Calculated properties

Ba2CaBi2 (space group Cmc21, orthorhombic), substitutional Li on the Ca site (Li_{Ca}), at the allowed chemical potentials that minimize its formation energy / r2SCAN+rVV10 with HSE06 band edges / midgap formation energy 0.61 eV